PBEsol gives the (10-10) surface of Al2 Co3 Mo3 in R32 (4.0 Å thick film) a γ_surf of 2.42 J/m². r2SCAN gives the (001) surface of Co1 Ge2 Hf3 in Pnma (10.3 Å thick film) a γ_surf of 1.91 J/m². MACE-MPA-0 (machine-learned potential) gives O1 Sr1 Y1 in C2/m a volume per atom of 32.7 A^3/atom. HSE06 predicts that the (110) surface of Hf3 In4 in P4/mbm (14.3 Å thick film) has an electronic DOS in a window of about ±0.2 eV centered on the Fermi energy of 0.483 states/eV per atom. LDA predicts that the (100) surface of Ag1 Cu1 In2 Te4 in I-42m (15.8 Å thick film) (remark: doubtful: it includes the strain energy of another functional's geometry) has a γ_surf of 0.85 J/m². AM05 predicts that the (0001) surface of Al2 Nb2 Ti3 in R-3m (13.3 Å thick film) (remark: doubtful: it includes the strain energy of another functional's geometry) has a γ_surf of 2.71 J/m². rVV10 gives Fe1 O3 Pb1 in R-3 a net magnetization of 0.40 μB per atom. PBEsol gives CeC3O6H3 in R3m an electronic DOS in a window of about ±0.4 eV centered on the Fermi energy of 0.506 states/eV per atom, a spin polarization near the Fermi level of 93.05 % and a max. atomic spin moment m_s of 0.925 μB.